Calculated properties

[SevenNet-l3i5 (machine-learned potential)] Nb7Ni [R-3m]: elastic tensor component C44 = 35.30 GPa, Poisson's ratio from the Hill-averaged bulk and shear moduli = 0.426, polycrystalline longitudinal elastic wave velocity vl = 5.041 km s⁻¹, aggregate shear-wave velocity VS = 1.811 km s⁻¹, Debye temperature derived from elastic moduli = 235.5 K
[DFT (r2SCAN)] RePt3 [P63/mmc]: elastic tensor component C44 = 88.82 GPa, Poisson's ratio from the Hill-averaged bulk and shear moduli = 0.339, polycrystalline longitudinal elastic wave velocity vl = 4.608 km s⁻¹, aggregate shear-wave velocity VS = 2.275 km s⁻¹, Debye temperature derived from elastic moduli = 307.8 K
[PET-OMat-S (machine-learned potential)] CrVCo4Al2 [R-3m]: elastic tensor component C44 = 96.35 GPa, Poisson's ratio from the Hill-averaged bulk and shear moduli = 0.269, polycrystalline longitudinal elastic wave velocity vl = 6.936 km s⁻¹, aggregate shear-wave velocity VS = 3.899 km s⁻¹, Debye temperature derived from elastic moduli = 568.3 K
[MACE-MPA-0 (machine-learned potential)] NbCo3Ni2 [P4/mmm]: elastic tensor component C44 = 131.9 GPa, Poisson's ratio from the Hill-averaged bulk and shear moduli = 0.324, polycrystalline longitudinal elastic wave velocity vl = 5.938 km s⁻¹, aggregate shear-wave velocity VS = 3.032 km s⁻¹, Debye temperature derived from elastic moduli = 439.3 K
[vdW-DF3-opt2] AuBiSr [P63/mmc]: elastic tensor component C44 = 20.03 GPa, Poisson's ratio from the Hill-averaged bulk and shear moduli = 0.280, polycrystalline longitudinal elastic wave velocity vl = 2.902 km s⁻¹, aggregate shear-wave velocity VS = 1.604 km s⁻¹, Debye temperature derived from elastic moduli = 172.4 K
[PET-OMat-S (machine-learned potential)] Ag4Te4Zr [I-42m]: elastic tensor component C44 = 14.53 GPa, Poisson's ratio from the Hill-averaged bulk and shear moduli = 0.316, polycrystalline longitudinal elastic wave velocity vl = 2.914 km s⁻¹, aggregate shear-wave velocity VS = 1.510 km s⁻¹, Debye temperature derived from elastic moduli = 160.2 K
[PET-OMat-S (machine-learned potential)] PtCo3Ag3Cu [P-4m2]: elastic tensor component C44 = 49.07 GPa, Poisson's ratio from the Hill-averaged bulk and shear moduli = 0.410
[PET-OMAD-S (machine-learned potential)] PtRh2Sc3 [P4/mmm]: elastic tensor component C44 = 59.05 GPa, Poisson's ratio from the Hill-averaged bulk and shear moduli = 0.371, polycrystalline longitudinal elastic wave velocity vl = 4.623 km s⁻¹, aggregate shear-wave velocity VS = 2.091 km s⁻¹, Debye temperature derived from elastic moduli = 275.6 K
[PET-OMat-S (machine-learned potential)] AsB4P3 [P3m1]: elastic tensor component C44 = 124.5 GPa, Poisson's ratio from the Hill-averaged bulk and shear moduli = 0.134, empirical-model Hv = 21.80 GPa, polycrystalline longitudinal elastic wave velocity vl = 9.795 km s⁻¹, aggregate shear-wave velocity VS = 6.369 km s⁻¹, Debye temperature derived from elastic moduli = 900.5 K
[PET-MAD-S 1.6 (machine-learned potential)] AgLa2Rh3 [R-3m]: elastic tensor component C44 = 14.61 GPa, Poisson's ratio from the Hill-averaged bulk and shear moduli = 0.403, polycrystalline longitudinal elastic wave velocity vl = 3.866 km s⁻¹, aggregate shear-wave velocity VS = 1.556 km s⁻¹, Debye temperature derived from elastic moduli = 194.8 K
[PET-OMat-S (machine-learned potential)] Au4NiPt5 [P4/mmm]: elastic tensor component C44 = 38.52 GPa, Poisson's ratio from the Hill-averaged bulk and shear moduli = 0.414, polycrystalline longitudinal elastic wave velocity vl = 3.494 km s⁻¹, aggregate shear-wave velocity VS = 1.339 km s⁻¹, Debye temperature derived from elastic moduli = 179.3 K
[SevenNet-0 (machine-learned potential)] Li3VSSe3 [R3m]: elastic tensor component C44 = 8.22 GPa, Poisson's ratio from the Hill-averaged bulk and shear moduli = 0.309, polycrystalline longitudinal elastic wave velocity vl = 2.850 km s⁻¹, aggregate shear-wave velocity VS = 1.499 km s⁻¹, Debye temperature derived from elastic moduli = 163.3 K